DFT results

Formula & Symmetry & experimental value & Functional & Calculated band gap [eV] \\
\hline
Si$_{7}$B$_{5}$C$_{7}$ & Cm & - & HSE06 & 3.0 \\
Ti$_{8}$MoC$_{6}$Sb$_{2}$ & Cm & - & r2SCAN & 0.0 \\
Cs$_{2}$La$_{2}$Ti$_{3}$O$_{10}$ & I4/mmm & - & r2SCAN+U+rVV10 & 2.5 \\
LiUO$_{2}$(AsO$_{4}$)·4H$_{2}$O & P4/n & - & r2SCAN+D4 & 3.0 \\
HgSi2O4 & R-3m & - & HSE06 & 3.0 \\
CsLa2Te2F3 & R-3m & - & r2SCAN & 2.3 \\
LaNi$_{2}$Si$_{2}$ & I4/mmm & - & r2SCAN & 0.0 \\
cubic spinel zinc germanate & Fd$\bar{3}$m & Zn2GeO4 (R-3): band gap 4.68 eV & evGW0 & 4.4 \\
CaThBr$_{6}$ & Pmma & - & r2SCAN+rVV10 & 2.6 \\
KLiMg11O10F4 & P-3m1 & - & HSE06 & 5.6 \\
Ca$_{39}$RuO$_{40}$ & P4/m & - & HSE06 & 3.7 \\
YCuMg$_{3}$S$_{5}$ & Cmcm & - & r2SCAN & 1.8 \\
Na$_{3}$LuY$_{2}$(P$_{2}$S$_{6}$)$_{3}$ & P1 & - & DD-r2SCANH with spin-orbit coupling & 4.3 \\
HfZrRu$_{4}$Si$_{2}$ & P4/mmm & - & HSE06 & 0.9 \\
Zr$_{3}$Co$_{4}$Ge$_{2}$Si$_{2}$ & Immm & - & r2SCAN & 0.0 \\
Co$_{3}$Ni$_{2}$Pd & C2/m & - & r2SCAN & 0.0 \\